Calculated properties

1. YZrZn2 (space group P4/mmm), (110) surface, 9.6 Å film: DFT (LDA) work function φ 3.7 eV
2. EuAu2Ge2 (100) surface (space group I4/mmm, tetragonal), 4.4 Å thick: DFT-PBEsol work function φ 4.2 eV